Task: estimate the ωB97M-V/SMD//B3LYP-D4 result for the aqueous cleavage of the Si-N bond of Si(NH2)3-NHSiH3 (a cluster model of silicon nitride) by NH2O⁻ (3 further explicit waters, etchant at 1 mol/L, associative path) (remark: this method missed its lab check).
Answer: relative electronic energy of the pre-reactive complex (separated reactants set to zero) -43.9 kJ/mol, electronic energy of the first transition state (Si-O bond formation) relative to the separated reactants -15.7 kJ/mol, electronic energy of the first intermediate (adduct) relative to the separated reactants -47.1 kJ/mol, electronic energy of the hydrogen-transfer transition state (TS2) referenced to the infinitely separated reactants -7.0 kJ/mol, ΔE_elec of INT2 (adduct) vs. separated reactants -14.0 kJ/mol and E_elec(TS3, Si–N cleavage) − ΣE_elec(isolated reactants) -12.1 kJ/mol

Q: What does ωB97M-V/SMD//B3LYP-D4 give for the aqueous cleavage of the Si-Br bond of Si(SiH3)3-Br (a cluster model of silicon after a halogen's etch) by water (helped by F⁻) (with 3 extra explicit water molecules and 1 M etchant, via an associative route) (remark: this method missed its lab check)?
A: The relative electronic energy of the pre-reactive complex (separated reactants set to zero) is -32.6 kJ/mol, the electronic energy of the intermediate adduct with respect to the isolated reactants is -53.0 kJ/mol, the electronic energy at the second saddle point (breaking Si···Br bond, 2 transfers of H) with the separated reactants taken as zero is -53.3 kJ/mol and the ΔE_elec of the product complex vs. separated reactants is -82.6 kJ/mol.

Task: estimate the ωB97M-V/SMD//B3LYP-D4 result for the aqueous reaction Si(NHSiH3)2(OH)-OSiH3 + H3O⁺ (acid hydrolysis of the Si-O bond, silicon oxynitride cluster model) (with 3 extra explicit water molecules and 1 M etchant, via an associative route) (remark: this method missed its lab check).
Answer: relative electronic energy of the pre-reactive complex (separated reactants set to zero) -40.9 kJ/mol, electronic energy of the first transition state (Si-O bond formation) relative to the separated reactants -34.0 kJ/mol, electronic energy of the first intermediate (adduct) relative to the separated reactants -52.0 kJ/mol, Eel(TS2, 3 H transfers) − Eel(separated reactants) -21.5 kJ/mol, ΔE_elec of INT2 (adduct) vs. separated reactants -84.7 kJ/mol and E_elec of the Si–O bond-forming transition state TS3 relative to the sum of the isolated reactant energies -44.6 kJ/mol

Q: What does ωB97M-V/SMD//B3LYP-D4 give for the cleavage of the Ge-H bond in GeH(GeH3)F-H (Ge cluster model) by aqueous OH⁻ (with 3 extra explicit water molecules and 1 M etchant, via an associative route) (remark: this method missed its lab check)?
A: The relative electronic energy of the pre-reactive complex (separated reactants set to zero) is -25.8 kJ/mol, the electronic energy of the first intermediate (adduct) relative to the separated reactants is -74.6 kJ/mol, the electronic energy of IM2 (bond cleaved, new group attached to the centre) with respect to the isolated reactants is 30.1 kJ/mol, the electronic energy of the hydrogen-transfer transition state (TS3) referenced to the infinitely separated reactants is 33.4 kJ/mol and the ΔE_elec of the product complex vs. separated reactants is -72.2 kJ/mol.

Task: estimate the ωB97M-V/SMD//B3LYP-D4 result for Si–O bond scission in aqueous SiF3-OSiH3, a molecular model of SiO2, by H2O with the aid of H3PO4 (with 3 extra explicit water molecules and 1 M etchant, via an associative route) (remark: this method missed its lab check).
Answer: relative electronic energy of the pre-reactive complex (separated reactants set to zero) -38.4 kJ/mol, electronic energy of the first transition state (Si-O bond formation) relative to the separated reactants -22.2 kJ/mol, electronic energy of the first intermediate (adduct) relative to the separated reactants -41.7 kJ/mol, electronic energy of the hydrogen-transfer transition state (TS2) referenced to the infinitely separated reactants -41.0 kJ/mol, ΔE_elec of INT2 (adduct) vs. separated reactants -47.3 kJ/mol and electronic energy of the hydrogen-transfer transition state (TS3) referenced to the infinitely separated reactants -23.3 kJ/mol

Task: estimate the ωB97M-V/SMD//B3LYP-D4 result for the reaction of H2O2 with Y(OH)2(H2O)–OY(OH)2(H2O) (model compound for Y2O3) in water that cleaves the Y–O linkage but not the reagent's O–O bond (extra explicit waters: 3, etchant: 1 M, path: new group binds to the metal first) (remark: this method missed its lab check; includes the metal's uptake of water; the metal may hold too few waters; forms with a further bridge, which can be much lower, were left out).
Answer: relative electronic energy of the pre-reactive complex (separated reactants set to zero) -141.5 kJ/mol, electronic energy of the first transition state (Y-O bond formation) relative to the separated reactants -115.7 kJ/mol, electronic energy of the 1st intermediate (target bond intact, non-water ligand added to the metal) minus the sum of the electronic energies of the isolated reactants -126.5 kJ/mol, Eel(TS2, 2 H transfers) − Eel(separated reactants) -95.1 kJ/mol, electronic energy of the second intermediate (bond intact, new non-water ligand on the metal) relative to separated reactants -154.5 kJ/mol and E_elec(TS3, Y–O cleavage) − ΣE_elec(isolated reactants) -113.7 kJ/mol

Q: What does ωB97M-V/SMD//B3LYP-D4 give for the aqueous cleavage of the Si-C bond of Si(OH)3-CH2SiH3 (a cluster model of SiC or SiCO) by OH⁻ (4 further explicit waters, etchant at 1 mol/L, associative path) (remark: this method missed its lab check)?
A: The relative electronic energy of the pre-reactive complex (separated reactants set to zero) is -83.0 kJ/mol, the E_elec rel. to isolated reactants (TS1, Si-O formation/H transfer) is -28.6 kJ/mol, the electronic energy of the intermediate adduct with respect to the isolated reactants is -59.8 kJ/mol, the electronic energy ΔEel of the second TS (H transfer with rupture of the Si–C bond) referenced to the infinitely separated reactants is 17.8 kJ/mol and the ΔE_elec of the product complex vs. separated reactants is -159.7 kJ/mol.

Q: What does ωB97M-V/SMD//B3LYP-D4 give for attack of HF2⁻ in water that cleaves the Si–N bond at the Si(NH2)-NH corner of a Si4(NH)6 cage (a model of silicon nitride with the other corners H-capped) (with 3 extra explicit water molecules and 1 M etchant, via an associative route) (remark: this method missed its lab check)?
A: The relative electronic energy of the pre-reactive complex (separated reactants set to zero) is -47.5 kJ/mol, the electronic energy of the first transition state (Si-F bond formation) relative to the separated reactants is -41.7 kJ/mol, the electronic energy of the first intermediate (adduct) relative to the separated reactants is -102.0 kJ/mol, the ΔE_elec of INT2 (adduct) vs. separated reactants is -102.0 kJ/mol, the TS2 electronic energy (Si-N bond breaks, vs. free reactants) is -98.2 kJ/mol and the ΔE_elec of the product complex vs. separated reactants is -151.6 kJ/mol.

Q: What does ωB97M-V/SMD//B3LYP-D4 give for aqueous Ge-Si scission with HF as the etching species (GeH(SiH3)F-SiH3 cluster for SiGe) (with 3 extra explicit water molecules and 1 M etchant, via an associative route) (remark: this method missed its lab check)?
A: The relative electronic energy of the pre-reactive complex (separated reactants set to zero) is -28.7 kJ/mol, the electronic energy ΔE of transition state 1 (2 hydrogen transfers and Ge–F bond formation) referenced to the free reactants is -15.2 kJ/mol, the electronic energy of the intermediate adduct with respect to the isolated reactants is -15.1 kJ/mol, the electronic energy ΔEel of the second TS (H transfer with rupture of the Ge–Si bond) referenced to the infinitely separated reactants is 114.5 kJ/mol and the ΔE_elec of the product complex vs. separated reactants is -54.7 kJ/mol.

Q: What does ωB97M-V/SMD//B3LYP-D4 give for aqueous Ge-O scission with HF as the etching species (GeCl2(OH)-OGeH3 cluster for GeO2) (with 3 extra explicit water molecules and 1 M etchant, via an associative route) (remark: this method missed its lab check)?
A: The relative electronic energy of the pre-reactive complex (separated reactants set to zero) is -35.0 kJ/mol, the electronic energy ΔE of transition state 1 (2 hydrogen transfers and Ge–F bond formation) referenced to the free reactants is -23.7 kJ/mol, the electronic energy of the first intermediate (adduct) relative to the separated reactants is -53.0 kJ/mol, the electronic energy of the hydrogen-transfer transition state (TS2) referenced to the infinitely separated reactants is -39.2 kJ/mol, the ΔE_elec of INT2 (adduct) vs. separated reactants is -47.3 kJ/mol and the ΔE_elec of the product complex vs. separated reactants is -49.0 kJ/mol.

Q: What does ωB97M-V/SMD//B3LYP-D4 give for silicon–hydrogen bond hydrolysis by liquid water for silicon modeled as a SiH(SiH3)2-H cluster (direct reaction in pure water with 2 more waters included explicitly, no intermediate adduct) (remark: this method missed its lab check)?
A: The relative electronic energy of the pre-reactive complex (separated reactants set to zero) is -18.5 kJ/mol, the electronic energy of the transition state relative to the separated reactants (Si-O forms, Si-H breaks and 3 H transfers) is 100.2 kJ/mol and the ΔE_elec of the product complex vs. separated reactants is -49.6 kJ/mol.

Task: estimate the ωB97M-V/SMD//B3LYP-D4 result for the aqueous cleavage of the Si-O bond of Si(OH)F2-OSiH3 (a cluster model of SiO2) by NH2OH (by its O) (3 further explicit waters, etchant at 1 mol/L, associative path) (remark: this method missed its lab check).
Answer: relative electronic energy of the pre-reactive complex (separated reactants set to zero) -51.2 kJ/mol, electronic energy of the first transition state (Si-O bond formation) relative to the separated reactants -40.5 kJ/mol, electronic energy of the first intermediate (adduct) relative to the separated reactants -66.6 kJ/mol, electronic energy of the second transition state (formation of the Si–O bond) with respect to the isolated reactants -38.9 kJ/mol, ΔE_elec of INT2 (adduct) vs. separated reactants -50.6 kJ/mol and ΔEel for separated reactants → TS3 (3 H transferred) -12.8 kJ/mol

Q: What does ωB97M-V/SMD//B3LYP-D4 give for the aqueous oxidation of the Si-Si bond of Si(OSiH3)(SiH3)2-SiH3 (a cluster model of silicon under its native oxide) by H2O2 (microsolvated by 3 additional H2O, c(etchant) = 1 mol/L, oxidation in multiple steps) (remark: this method missed its lab check)?
A: The relative electronic energy of the pre-reactive complex (separated reactants set to zero) is -29.2 kJ/mol, the electronic energy ΔE of transition state 1 (2 hydrogen transfers and Si–O bond formation) referenced to the free reactants is 24.0 kJ/mol, the electronic energy of the intermediate adduct with respect to the isolated reactants is 22.5 kJ/mol, the electronic energy of the second transition state relative to the separated reactants (Si-O forms, Si-Si breaks, O-O breaks and H transfer) is 50.6 kJ/mol and the ΔE_elec of the product complex vs. separated reactants is -552.0 kJ/mol.

Q: What does ωB97M-V/SMD//B3LYP-D4 give for the acid hydrolysis of the Si–C bond in Si(OH)3-CH2SiH3 (a cluster model of SiC or SiCO) by H3O⁺ in aqueous solution (1 further explicit water, etchant at 1 mol/L, dissociative path) (remark: this method missed its lab check; with so few waters the separated reactants lie too high, so the etchant seems too reactive)?
A: The relative electronic energy of the pre-reactive complex (separated reactants set to zero) is -36.2 kJ/mol, the electronic energy of the first transition state relative to the separated reactants (H transfer) is 100.4 kJ/mol, the electronic energy of the first intermediate relative to the separated reactants (with the bond whole) is 69.2 kJ/mol, the electronic energy of the second intermediate relative to the separated reactants (with the bond broken and nothing in its place) is 48.3 kJ/mol and the ΔE_elec of the product complex vs. separated reactants is -85.6 kJ/mol.

Task: estimate the ωB97M-V/SMD//B3LYP-D4 result for Ge-Si bond breaking by F⁻(aq) in SiGe modeled as a Ge(SiH3)(OH)2-SiH3 cluster (direct reaction in 1 M etchant without forming an adduct, 6 extra explicit solvent waters) (remark: this method missed its lab check).
Answer: relative electronic energy of the pre-reactive complex (separated reactants set to zero) -60.1 kJ/mol, electronic energy of the first transition state relative to the separated reactants (Ge-F forms and Ge-Si breaks) 63.4 kJ/mol, ΔE_elec(separated reactants → IM, bond cleaved, new group on the centre) 50.8 kJ/mol, electronic energy of the hydrogen-transfer transition state (TS2) referenced to the infinitely separated reactants 64.6 kJ/mol and ΔE_elec of the product complex vs. separated reactants -40.9 kJ/mol

Task: estimate the ωB97M-V/SMD//B3LYP-D4 result for the aqueous oxidation of the Ge-Si bond of GeH2(SiH3)-SiH3 (a cluster model of SiGe) by HO2⁻ (1 further explicit water, etchant at 1 mol/L, multistep oxidation) (remark: this method missed its lab check; with so few waters the separated reactants lie too high, so the etchant seems too reactive).
Answer: relative electronic energy of the pre-reactive complex (separated reactants set to zero) -16.3 kJ/mol, electronic energy of the first transition state (Si-O bond formation) relative to the separated reactants -14.9 kJ/mol, electronic energy of the intermediate relative to the separated reactants (with the bond whole) -47.1 kJ/mol, electronic energy of the second transition state relative to the separated reactants (Ge-O forms, Ge-Si breaks and O-O breaks) -12.1 kJ/mol and ΔE_elec of the product complex vs. separated reactants -472.1 kJ/mol

Task: estimate the ωB97M-V/SMD//B3LYP-D4 result for the aqueous cleavage of the Si-O bond of Si(OH)3-OH by water (helped by H3PO4) (with 3 extra explicit water molecules and 1 M etchant, via an associative route) (remark: this method missed its lab check).
Answer: relative electronic energy of the pre-reactive complex (separated reactants set to zero) -46.7 kJ/mol, electronic energy ΔE of transition state 1 (2 hydrogen transfers and Si–O bond formation) referenced to the free reactants 6.3 kJ/mol, electronic energy of the first intermediate (adduct) relative to the separated reactants 0.3 kJ/mol, electronic energy of the hydrogen-transfer transition state (TS2) referenced to the infinitely separated reactants 3.8 kJ/mol, ΔE_elec of INT2 (adduct) vs. separated reactants -7.4 kJ/mol and E_elec(TS3, Si–O cleavage) − ΣE_elec(isolated reactants) -4.2 kJ/mol

Q: What does ωB97M-V/SMD//B3LYP-D4 give for the aqueous Si(OH)3-CH2SiH3 + HF2⁻ reaction (Si-C bond broken, SiC or SiCO cluster model) (with 3 extra explicit water molecules and 1 M etchant, via an associative route) (remark: this method missed its lab check)?
A: The relative electronic energy of the pre-reactive complex (separated reactants set to zero) is -48.4 kJ/mol, the electronic energy of the first transition state (Si-F bond formation) relative to the separated reactants is -11.8 kJ/mol, the electronic energy of the intermediate adduct with respect to the isolated reactants is -33.2 kJ/mol, the electronic energy at the second saddle point (breaking Si···C bond, 3 transfers of H) with the separated reactants taken as zero is 80.4 kJ/mol and the ΔE_elec of the product complex vs. separated reactants is -146.4 kJ/mol.

Task: estimate the ωB97M-V/SMD//B3LYP-D4 result for the aqueous cleavage of the Si-Cl bond of Si(OSiH3)2(OH)-Cl (a cluster model of SiO2 with leftover Cl) by water (helped by HF) (with 3 extra explicit water molecules and 1 M etchant, via an associative route) (remark: this method missed its lab check).
Answer: relative electronic energy of the pre-reactive complex (separated reactants set to zero) -35.8 kJ/mol, E_elec rel. to isolated reactants (TS1, Si-O formation/H transfer) -21.3 kJ/mol, electronic energy of the intermediate adduct with respect to the isolated reactants -35.1 kJ/mol, electronic energy ΔEel of the second TS (H transfer with rupture of the Si–Cl bond) referenced to the infinitely separated reactants -31.6 kJ/mol and ΔE_elec of the product complex vs. separated reactants -72.7 kJ/mol

Task: estimate the ωB97M-V/SMD//B3LYP-D4 result for the aqueous cleavage of the Si-O bond of Si(OH)3-OB(OH)2 (a cluster model of borosilicate glass) by water (3 further explicit waters, in pure water, associative path) (remark: this method missed its lab check).
Answer: relative electronic energy of the pre-reactive complex (separated reactants set to zero) -48.5 kJ/mol, electronic energy of the first transition state (Si-O bond formation) relative to the separated reactants -11.2 kJ/mol, electronic energy of the first intermediate (adduct) relative to the separated reactants -13.9 kJ/mol, Eel(TS2, 2 H transfers) − Eel(separated reactants) 15.1 kJ/mol, ΔE_elec of INT2 (adduct) vs. separated reactants 7.1 kJ/mol and ΔE‡_elec (separated reactants → TS3, Si–O bond rupture with H transfer) 15.7 kJ/mol

Q: What does ωB97M-V/SMD//B3LYP-D4 give for the aqueous oxidation of the Ga-N bond of GaCl2(H2O)-NH2 (a cluster model of GaN) by Br2 (3 further explicit waters, etchant at 1 mol/L) (remark: this method missed its lab check; includes the metal's uptake of water; the metal may hold too few waters)?
A: The relative electronic energy of the pre-reactive complex (separated reactants set to zero) is -36.5 kJ/mol and the ΔE_elec of the product complex vs. separated reactants is -43.5 kJ/mol.

Task: estimate the ωB97M-V/SMD//B3LYP-D4 result for the aqueous cleavage of the Si-O bond of Si(OH)2-O in the ring Si(OH)2O(SiH2O) (a cluster model of strained SiO2) by OH⁻ (3 further explicit waters, etchant at 1 mol/L, associative path) (remark: this method missed its lab check).
Answer: relative electronic energy of the pre-reactive complex (separated reactants set to zero) -105.3 kJ/mol, electronic energy of the first transition state (Si-O bond formation) relative to the separated reactants -68.8 kJ/mol, electronic energy of the first intermediate (adduct) relative to the separated reactants -69.3 kJ/mol, electronic energy of the hydrogen-transfer transition state (TS2) referenced to the infinitely separated reactants -63.4 kJ/mol, ΔE_elec of INT2 (adduct) vs. separated reactants -72.6 kJ/mol and ΔEel for separated reactants → TS3 (2 H transferred) -67.4 kJ/mol

Task: estimate the ωB97M-V/SMD//B3LYP-D4 result for the reaction in which H3PO4 cleaves the B–O bond of the borosilicate glass model fragment B(OH)2-OSi(OH)3 in an aqueous medium (with 2 extra explicit water molecules and 1 M etchant, via an associative route) (remark: this method missed its lab check).
Answer: relative electronic energy of the pre-reactive complex (separated reactants set to zero) -51.5 kJ/mol, electronic energy of the first transition state (B-O bond formation) relative to the separated reactants -27.0 kJ/mol, electronic energy of the first intermediate (adduct) relative to the separated reactants -30.2 kJ/mol, electronic energy of the hydrogen-transfer transition state (TS2) referenced to the infinitely separated reactants -14.6 kJ/mol, ΔE_elec of INT2 (adduct) vs. separated reactants -16.6 kJ/mol and E_elec(TS3, B–O cleavage) − ΣE_elec(isolated reactants) -13.9 kJ/mol

Task: estimate the ωB97M-V/SMD//B3LYP-D4 result for the aqueous cleavage of the Si-O bond of Si(OSiH3)2(CH3)-OSiH3 (a cluster model of a low-k organosilicate) by HF with acetic acid (3 further explicit waters, etchant at 1 mol/L, its parts already together, associative path) (remark: this method missed its lab check).
Answer: relative electronic energy of the pre-reactive complex (separated reactants set to zero) -36.6 kJ/mol, electronic energy ΔE of transition state 1 (2 hydrogen transfers and Si–F bond formation) referenced to the free reactants 1.2 kJ/mol, electronic energy of the first intermediate (adduct) relative to the separated reactants -13.1 kJ/mol, electronic energy of the hydrogen-transfer transition state (TS2) referenced to the infinitely separated reactants 0.2 kJ/mol, ΔE_elec of INT2 (adduct) vs. separated reactants -23.4 kJ/mol and E_elec(TS3, Si–O cleavage) − ΣE_elec(isolated reactants) -21.6 kJ/mol

Q: What does ωB97M-V/SMD//B3LYP-D4 give for the silicon nitride wet-etch step in which aqueous HF with HCl breaks the Si-N bond of the model cluster Si(NH2)2(OH)-NHSiH3 (3 extra explicit H2O, [preassociated etchant] = 1 M, associative mechanism) (remark: this method missed its lab check)?
A: The relative electronic energy of the pre-reactive complex (separated reactants set to zero) is -97.7 kJ/mol, the electronic energy of the first transition state (Si-F bond formation) relative to the separated reactants is -95.1 kJ/mol, the electronic energy of the first intermediate (adduct) relative to the separated reactants is -195.2 kJ/mol, the ΔE_elec of INT2 (adduct) vs. separated reactants is -190.3 kJ/mol, the electronic energy of the hydrogen-transfer transition state (TS3) referenced to the infinitely separated reactants is -166.9 kJ/mol and the electronic energy of adduct INT3 minus the sum of the electronic energies of the isolated reactants is -167.5 kJ/mol.

Task: estimate the ωB97M-V/SMD//B3LYP-D4 result for the aqueous oxidation of the Si-Ge bond of SiH(GeH3)(SiH3)-GeH3 (a cluster model of SiGe) by HO2⁻ (3 further explicit waters, etchant at 1 mol/L, multistep oxidation) (remark: this method missed its lab check).
Answer: relative electronic energy of the pre-reactive complex (separated reactants set to zero) -27.2 kJ/mol, electronic energy of the first transition state (Si-O bond formation) relative to the separated reactants -23.8 kJ/mol, electronic energy of the intermediate adduct with respect to the isolated reactants -37.9 kJ/mol, electronic energy of the second transition state relative to the separated reactants (Ge-O forms, Si-Ge breaks and O-O breaks) -2.6 kJ/mol and ΔE_elec of the product complex vs. separated reactants -462.2 kJ/mol

Q: What does ωB97M-V/SMD//B3LYP-D4 give for the aqueous cleavage of the Si-O bond of SiH2(OH)-OSiH3 (a cluster model of hydrogen silsesquioxane) by acid hydrolysis with H3O⁺ (with 3 extra explicit water molecules and 1 M etchant, via an associative route) (remark: this method missed its lab check; probably too high, as the hydronium must stay beside the bond)?
A: The relative electronic energy of the pre-reactive complex (separated reactants set to zero) is -30.4 kJ/mol, the E_elec rel. to isolated reactants (TS1, Si-O formation/H transfer) is 14.0 kJ/mol, the electronic energy of the intermediate adduct with respect to the isolated reactants is 13.7 kJ/mol, the electronic energy ΔEel of the second TS (H transfer with rupture of the Si–O bond) referenced to the infinitely separated reactants is 18.3 kJ/mol and the ΔE_elec of the product complex vs. separated reactants is -17.9 kJ/mol.

Task: estimate the ωB97M-V/SMD//B3LYP-D4 result for Si–O bond cleavage in Si(OH)F2-OSiH3 (a cluster model of SiO2) by NH2O⁻ in aqueous solution (with 3 extra explicit water molecules and 1 M etchant, via an associative route) (remark: this method missed its lab check).
Answer: relative electronic energy of the pre-reactive complex (separated reactants set to zero) -108.6 kJ/mol, electronic energy ΔE of transition state 1 (2 hydrogen transfers and Si–O bond formation) referenced to the free reactants -65.6 kJ/mol, electronic energy of the first intermediate (adduct) relative to the separated reactants -148.0 kJ/mol, electronic energy of the second transition state (formation of the Si–O bond) with respect to the isolated reactants -94.8 kJ/mol, ΔE_elec of INT2 (adduct) vs. separated reactants -113.3 kJ/mol and E_elec(TS3, Si–O cleavage) − ΣE_elec(isolated reactants) -69.5 kJ/mol

Q: What does ωB97M-V/SMD//B3LYP-D4 give for Si–O bond scission in aqueous Si(OH)3-OSi(OH)3, a molecular model of SiO2, by H2O with the aid of HF (with 3 extra explicit water molecules and 1 M etchant, via an associative route) (remark: this method missed its lab check)?
A: The relative electronic energy of the pre-reactive complex (separated reactants set to zero) is -64.5 kJ/mol, the electronic energy ΔE of transition state 1 (2 hydrogen transfers and Si–O bond formation) referenced to the free reactants is 17.8 kJ/mol, the electronic energy of the intermediate adduct with respect to the isolated reactants is -5.5 kJ/mol, the electronic energy at the second saddle point (breaking Si···O bond, 2 transfers of H) with the separated reactants taken as zero is 9.3 kJ/mol and the ΔE_elec of the product complex vs. separated reactants is -42.5 kJ/mol.

Q: What does ωB97M-V/SMD//B3LYP-D4 give for the aqueous cleavage of the Si-O bond of Si(CH3)2(OH)-OSi(OH)3 (a cluster model of a low-k organosilicate) by HF (3 further explicit waters, etchant at 1 mol/L, associative path) (remark: this method missed its lab check)?
A: The relative electronic energy of the pre-reactive complex (separated reactants set to zero) is -49.9 kJ/mol, the electronic energy of the first transition state (Si-F bond formation) relative to the separated reactants is 15.5 kJ/mol, the electronic energy of the intermediate adduct with respect to the isolated reactants is 3.1 kJ/mol, the electronic energy ΔEel of the second TS (H transfer with rupture of the Si–O bond) referenced to the infinitely separated reactants is 8.0 kJ/mol and the ΔE_elec of the product complex vs. separated reactants is -56.5 kJ/mol.

Q: What does ωB97M-V/SMD//B3LYP-D4 give for the aqueous oxidation of the Si-Sb bond of SiH2(OH)-SbH2 (a cluster model of antimony-doped silicon) by peracetic acid (microsolvated by 3 additional H2O, c(etchant) = 1 mol/L, oxidation in multiple steps) (remark: this method missed its lab check)?
A: The relative electronic energy of the pre-reactive complex (separated reactants set to zero) is -34.3 kJ/mol, the electronic energy of the first transition state relative to the separated reactants (Sb-O forms and O-O breaks) is 41.7 kJ/mol, the electronic energy of the first intermediate relative to the separated reactants (with the bond whole after the oxidant has split) is -286.5 kJ/mol, the electronic energy of the hydrogen-transfer transition state (TS2) referenced to the infinitely separated reactants is -275.4 kJ/mol, the electronic energy of the second intermediate relative to the separated reactants (with the bond whole after the oxidant has split) is -291.7 kJ/mol and the electronic energy of the third transition state relative to the separated reactants (Si-O forms and Si-Sb breaks) is -230.6 kJ/mol.

Task: estimate the ωB97M-V/SMD//B3LYP-D4 result for Si-Cl bond cleavage in SiH(SiH3)2-Cl (cluster model of halogen-etched Si) by aqueous OH⁻ (direct reaction in 1 M etchant without forming an adduct, 3 extra explicit solvent waters) (remark: this method missed its lab check).
Answer: relative electronic energy of the pre-reactive complex (separated reactants set to zero) -26.1 kJ/mol and ΔE_elec of the product complex vs. separated reactants -150.7 kJ/mol